Formula & Space group & Case & Theory & Remark & Result & measured \\
\hline
ZrSiS & Cmme & selenium incorporated on the sulfur sublattice (Se_S), under +1.6% of biaxial strain in the (110) plane, 1 in 8 & SevenNet-l3i5 (machine-learned potential) & - & energy of substitution 0.47 eV & - \\
InBNSb & R3m & neutral nitrogen vacancy (V_N), 28-atom cell, from the pure elements & PBEsol & - & defect formation energy 1.32 eV & - \\
LiB2C4 & Cmmm & neutral carbon-on-boron antisite (C_B), 28-atom cell & PBE+D3(BJ) & - & N(E) within ~0.4 eV of EF 0.151 states/eV per atom & - \\
GaAlAsSb & R3m & neutral arsenic vacancy (V_As), 28-atom cell, from the pure elements & PBE & doubtful: it includes the strain energy of another functional's geometry & defect formation energy 2.85 eV & - \\
rock-salt CdO & - & (110) slab, 5.1 Å film & PBEsol & - & workfunction 4.86 eV & - \\
α-quartz SiO2 & P3_121 & (0001) slab, 5.5 Å film & HSE06@PBE & - & conduction band minimum below the vacuum level 4.21 eV & SiO2 (phase not stated): electron affinity 0.9 eV \\
PbGe & R-3m & (11-20) slab, 6.9 Å film & PBE & - & workfunction 3.95 eV & - \\
delta-Al3Ni2 & P-3m1 & - & PBE & - & E_form -0.62 eV per atom & formation enthalpy -282.4 kJ/mol, or -0.5854 eV/atom (hexagonal, 298 K) \\
PbSnSTe & R3m & - & PBE & - & lattice constant a 4.386 Å; lattice parameter c 21.60 Å & - \\
BAs & P6_3/mmc & - & rev-vdW-DF2 & doubtful & lattice parameter c 7.430 Å & - \\
Ru2P & Fm-3m & (111) slab, 12.7 Å film & LDA & - & N(E) within ~0.2 eV of EF 1.292 states/eV per atom & - \\
Na2Zn2S3 & P2_1/c & (010) slab, 7.1 Å film & PBEsol & - & mean nearest-neighbour distance 2.376 Å; film thickness (nucleus to nucleus) 5.678 Å; minimum nearest-neighbour distance 2.184 Å & - \\
YLuCl6 & C2 & freestanding sheet, 3 layers & r2SCAN+D3(BJ)-ATM & - & cleavage energy 0.14 J/m2 & - \\
α-PbO2-type GeO2 & - & (100) slab, 8.6 Å film & LAK & - & ionisation energy 8.84 eV & - \\
In2GaSe3 & Cm & sheet, 2 layers & PBE+D3(BJ) & - & mean nearest-neighbour distance 2.561 Å; separation of the outermost nuclei along the surface normal 13.62 Å; mean interlayer distance 8.227 Å & - \\
Hf2Zr2CN3 & R-3m & boron incorporated on the nitrogen sublattice (B_N) (next to 3 Hf and 3 Zr), 1 in 12 & PBE & - & lattice constant a 3.266 Å; lattice parameter c 31.97 Å; average bond length at the dopant site (6 nearest neighbors) 2.321 Å; change in cell volume per atom 1.175 % & - \\